Computed values

r2SCAN+U run on monoclinic SnCr2GeO8 (C2/m, monoclinic) finished: elastic constant (C46) = 5.6 GPa
r2SCAN+U run on V4O5F7 (P1) finished: elastic constant (C44) = 52.0 GPa, elastic constant (C55) = 77.8 GPa, elastic constant (C66) = 46.4 GPa, elastic constant (C14) = 31.4 GPa, elastic constant (C15) = -1.4 GPa, elastic constant (C16) = -2.1 GPa
r²SCAN run on rhombohedral barium nitride hydride (R-3m, rhombohedral) finished: elastic constant (C11) = 71.6 GPa, elastic constant (C12) = 24.6 GPa, elastic constant (C13) = 18.7 GPa, elastic constant (C33) = 54.6 GPa, elastic constant (C44) = 19.0 GPa, elastic constant (C14) = 5.2 GPa
r²SCAN run on monoclinic barium palladium germanide (Ba3Pd2Ge4) (C2/m, monoclinic) finished: elastic constant (C44) = 28.4 GPa, elastic constant (C55) = 35.5 GPa, elastic constant (C66) = 27.1 GPa, elastic constant (C15) = -5.1 GPa, elastic constant (C25) = -13.7 GPa, elastic constant (C35) = -10.8 GPa
r²SCAN run on monoclinic zinc orthophosphate (P2_1/c, monoclinic) finished: elastic constant (C46) = -2.9 GPa
r²SCAN run on triclinic Au5Si2Bi2 (P-1, triclinic) finished: elastic constant (C11) = 70.0 GPa, elastic constant (C12) = 56.7 GPa, elastic constant (C13) = 57.9 GPa, elastic constant (C22) = 98.1 GPa, elastic constant (C23) = 78.4 GPa, elastic constant (C33) = 153 GPa
r²SCAN run on Y5Ni2 (C2/c) finished: elastic constant (C11) = 78.8 GPa, elastic constant (C12) = 42.6 GPa, elastic constant (C13) = 34.6 GPa, elastic constant (C22) = 85.8 GPa, elastic constant (C23) = 43.2 GPa, elastic constant (C33) = 90.5 GPa
r²SCAN run on cubic Mo-Fe-Sn compound MoFeSn (F-43m, cubic) finished: elastic constant (C11) = 336 GPa, elastic constant (C12) = 114 GPa, elastic constant (C44) = 43.3 GPa